First-principles data

PBE+U run on CdFeTi2O6 (Pmc21) finished: cell length a = 7.617 Å, b lattice parameter = 5.275 Å, lattice parameter c = 5.448 Å
PBEsol run on hcp technetium, external pressure of 10 GPa finished: calculated energy gap = 0.00 eV; vs measured: Tc (hcp, P63/mmc) at ambient pressure: band gap 0 eV (a metal, no gap)